Calculated properties

Calculations on N at the O position in tetragonal ZrSiO4 (space group I41/amd, tetragonal) (total magnetization (μB): 0 for q = +1, 1 for q = 0) with HSE06 (remark: one charge is never the lowest (negative U); the same atoms are lower as another defect) yield a transition level above valence band (+1/0) of 1.48 eV and a transition level below conduction band (+1/0) of 4.98 eV. With DD-r²SCAN, we obtain for As on Ge's site next to Bi on Ge's site in diamond-cubic Ge (space group Fd-3m) (net spin 0 μB at charge +2 and 1 μB at charge +1) (remark: one charge is never the lowest (negative U); the pair isn't bound at some charges) a transition level above valence band (+2/+1) of 0.33 eV and a transition level below conduction band (+2/+1) of 0.38 eV. Calculations on the C–C complex (C_i–C_i) in 4H-SiC (total magnetization (μB): 0 for q = +2, 1 for q = +1) with HISS (remark: this method missed its lab check) yield a transition level above valence band (+2/+1) of 0.46 eV and a transition level below conduction band (+2/+1) of 3.23 eV. With DD-r²SCAN, we obtain for the vacancy–H complex (V_O–H_i) in HfZrO4 (space group Pc, monoclinic) (O position, neighbour shell 2 Hf + 1 Zr averaging 2.11 Å, spin moment 0 μB at q = +3, 1 μB at q = +2) (remark: one charge is never the lowest (negative U); the pair isn't bound at some charges) a transition level above valence band (+3/+2) of 4.07 eV and a transition level below conduction band (+3/+2) of 2.26 eV. Calculations on the As–N complex (As_Si–N_i) in diamond cubic Si (total magnetization (μB): 0 for q = +2, 1 for q = +1) with HISS (remark: one charge is never the lowest (negative U); the pair isn't bound at some charges; this method missed its lab check) yield a transition level above valence band (+2/+1) of 0.38 eV and a transition level below conduction band (+2/+1) of 1.04 eV. Calculations on Pd at the Al position in tetragonal InAlP2 (space group P-4m2, tetragonal) with G0W0 from r²SCAN + r²SCAN relaxation energies (remark: less sure for a partly filled d or f shell; not converged with the cell's size; not checked against measurements) yield a transition level above valence band (+1/0) of 0.41 eV and a transition level above valence band (-1/-2) of 1.70 eV. Calculations on a Fe interstitial defect in o-HfO2 (space group Pca21, orthorhombic) with HSE06 (remark: a lower state may be missing; less sure for a partly filled d or f shell; a charge may not be stable; an unsure finite-size correction; the carriers may be the host's own; the host's gap may be too narrow; this method missed its lab check) yield a transition level above valence band (+5/+4) of 0.11 eV and a transition level below conduction band (+5/+4) of 5.98 eV. With HSEsol, we obtain for the F–Y complex (F_O–Y_Hf) in tetragonal HfSiO4 (space group I41/amd, tetragonal) (most stable configuration of each charge state) (remark: one charge would lose its carrier to a band; not checked against measurements) a transition level above valence band (+1/0) of -0.02 eV, a pressure coefficient of the transition level's height above the valence band (+1/0) of -6 meV/GPa and a pressure coefficient of the transition level's depth below the conduction band (+1/0) of 29 meV/GPa. With r²SCAN+rVV10 with HSE06 band edges, we obtain for Sr at the Ga position in zincblende GaSb (space group F-43m, cubic) (remark: an unsure finite-size correction; not converged with the cell's size; spin-orbit coupling matters here, and is left out; a charge may not be stable; this method missed its lab check) a transition level above valence band (+1/0) of 0.13 eV and a transition level below conduction band (+1/0) of 0.75 eV. With HSE06, we obtain for Mo on Ga's site in beta-Ga2O3 (space group C2/m) (on the Ga site with 6 O neighbours at a mean 2.00 Å, net spin 1 μB at charge +2 and 2 μB at charge +1) a transition level above valence band (+2/+1) of 2.07 eV and a transition level below conduction band (+2/+1) of 2.14 eV. Calculations on Cu at the Si position in zincblende SiGe (space group F-43m, cubic) (chemically ordered alloy, total spin moment of 1 μ_B in the 0 charge state and 0 μ_B in the -1 charge state) with HISS (remark: the spin is unsure; this method missed its lab check) yield a transition level above valence band (0/-1) of 0.42 eV and a transition level below conduction band (0/-1) of 0.93 eV. With DD-PBE0 on r²SCAN geometries, we obtain for an extra Y atom in organosilicate glass (SiCOH) with CH2 as a quarter of its bridges (mean over cells' lowest sites) (remark: not checked against measurements; the glass is a bond-switching model) a transition level above valence band (+3/+1) of 3.21 eV and a transition level above valence band (+1/0) of 6.34 eV.